Simulation summary

When Cu2MgO4 in C2/m is calculated with r2SCAN+rVV10, the calculated E_g^dir is 1.10 eV.
When NiF₄ in Cmce is calculated with r2SCAN+U (remark: the magnetic order is undecided), the total magnetic moment per atom is 0.00 μB/atom.
When Cd₂Na₃Cl₇ in R-3m is calculated with vdW-DF3-opt2, the total magnetic moment per atom is 0.00 μB/atom.
When OsO₂F in Cc is calculated with r2SCAN+rVV10, the largest atom-resolved magnetic moment is 0.74 μB, the magnetic polarization J is 0.00 T and the E(lowest non-FM order) − E(FM) is -91 meV per magnetic atom.
When BiAgRb₂ in Cmcm is calculated with HSE, the calculated E_g^dir is 1.40 eV.
When SnRb₂TeO₆ in P-31c is calculated with r2SCAN+rVV10, the cell volume per atom is 16.6 Å³ per atom.
We ran GGA-PBE on LaEuNi2O6 in Pmc21 and found that its modulus of elasticity in shear is 63 GPa and its Young's modulus is 168 GPa.
We ran r2SCAN with independent particles and HSE06's gap on GaInCs₂H₄ in P2₁/m (gap: HSE06, wavelength: 589, thickness: 500) and found that its high-frequency dielectric constant ε_∞ in the independent-particle approximation is 5.61.
When NiPaP in I4₁md is calculated with r²SCAN, the E_form is -1.16 eV atom⁻¹.
When Be₂RbF₅ in P321 is calculated with HSE, the calculated E_g^dir is 9.21 eV, the ρ_calc is 2.71 g cm⁻³ and the decomposition energy ΔE_d (compound minus competing phases) is -10 meV/atom.
We ran GGA-PBE on MgV7H8 in Fm-3m and found that its total magnetic moment per atom is 0.00 μB/atom.
We ran r²SCAN on BiCaLi in Pnma and found that its cell volume per atom is 26.1 Å³ per atom.
When TiK₂O₃ in Cmcm is calculated with DD-r2SCANH, the calculated band gap is 6.93 eV.
When BeRb₂F₄ in Fddd is calculated with r²SCAN, the total magnetic moment per atom is 0.00 μB/atom.
We ran r²SCAN on NbHfLuO₆ in P1 and found that its cell volume per atom is 11.7 Å³ per atom.
When tetragonal Na₃SbS₄ is calculated with an optimally tuned hybrid (PBE-based), the tuned short-range exact-exchange mixing parameter is 31.9 % and the spread of the Wannier function used for tuning is 1.94 Å².